Simulation summary

Q: What does HISS give for N_C-N_i in 4H-SiC (quasi-cubic (k) C site, total magnetic moment 1 μB for q = +1 and 0 μB for q = 0, metastable configuration for q = 0) (remark: it has rearranged away from the named sites; such values missed their lab check)?
A: The vertical optical emission energy, conduction band to defect, charge +1 before capture is 0.69 eV, the E_opt (vertical), electron photoionization to the conduction band from charge 0 is 3.23 eV, the vertical transition energy for radiative hole capture, initial charge state 0 is 0.45 eV and the vertical photoionisation energy for hole release from charge state +1 is 2.99 eV.